S interstitial impurity inside a free-standing trigonal-prismatic (2H) MoS2 monolayer / DFT-HSE06 (remark: a charge is only barely stable) / preferred charge state when the Fermi level lies at the middle of the band gap 0.00 e / maximum stable charge state 2 e / most negative stable charge state -1 e
In-for-Sn substitution in a freestanding 1T-phase SnS2 monolayer / rev-vdW-DF2 / preferred charge state when the Fermi level lies at the middle of the band gap -1 e
W adatom on freestanding monolayer 2H-WS2 under 2% biaxial tensile strain / dielectric-dependent range-separated hybrid r²SCAN / preferred charge state when the Fermi level lies at the middle of the band gap 0.00 e / maximum stable charge state 1 e / most negative stable charge state -1 e
Ti on Zr's site in free-standing monolayer 1T-ZrSe2 / dielectric-dependent range-separated hybrid r²SCAN / preferred charge state when the Fermi level lies at the middle of the band gap 0.00 e / maximum stable charge state 0.00 e / most negative stable charge state -1 e
Sb on B's site in free-standing monolayer h-BN / r²SCAN+rVV10 / preferred charge state when the Fermi level lies at the middle of the band gap 0.00 e
single F atom adsorbed on a suspended 2H-MoSe2 monolayer / rev-vdW-DF2 / preferred charge state when the Fermi level lies at the middle of the band gap -1 e
W_Se point defect in 1L Janus WSSe (2H), free-standing / dielectric-dependent range-separated hybrid r²SCAN / preferred charge state when the Fermi level lies at the middle of the band gap 0.00 e / maximum stable charge state 1 e / most negative stable charge state -1 e
S adatom on a freestanding TiS3 monolayer / DFT-HSE06 / preferred charge state when the Fermi level lies at the middle of the band gap 0.00 e / maximum stable charge state 1 e / most negative stable charge state 0.00 e
Te-for-Se substitution in a freestanding 1T-phase PtSe2 monolayer / r²SCAN+rVV10 / preferred charge state when the Fermi level lies at the middle of the band gap 0.00 e
an adatom of O on free-standing monolayer 1T-HfSe2 / DFT-HSE06 / preferred charge state when the Fermi level lies at the middle of the band gap 0.00 e / unique stable charge state 0.00 e
a vacancy of In in free-standing monolayer InSe / r²SCAN+rVV10 / preferred charge state when the Fermi level lies at the middle of the band gap -1 e
adatom of H on free-standing monolayer WSe2 (2H) under 4% biaxial tension / dielectric-dependent range-separated hybrid r²SCAN / preferred charge state when the Fermi level lies at the middle of the band gap 1 e / maximum stable charge state 1 e / most negative stable charge state -1 e